DFT results

* β-Ga2O3 in #12, (H_i + Ti_Ga) complex, 6-fold O-coordinated Ga site, mean distance 2.00 Å, total magnetic moment 0 μB for q = +2 and 1 μB for q = +1, metastable configuration for q = +1: HISS (remark: the pair isn't bound at some charges; such barriers missed their lab check, and real ones can be far lower) classical capture barrier from the configuration-coordinate curves (electron capture at charge +2) 0.13 eV, Marcus capture barrier (electron capture at charge +2) 0.14 eV
* hydroxyl-covered monoclinic HfO2(001) with 7.6 bridged OH groups per nm², band of the bend of OH bonded to two Hf (the lower in wavenumber of 2 such; 3 modes per cell) at the reacting site before the step O-H* + O-MoO2Cl* → (O)2MoO2* + HCl (earlier: MoO2Cl2 binds at O-H and loses Cl as HCl), in-plane cell area of 1.1 nm²: rev-vdW-DF2 (remark: such values missed their lab check in r2SCAN+rVV10) harmonic wavenumber (intensity-weighted mean) 764 cm-1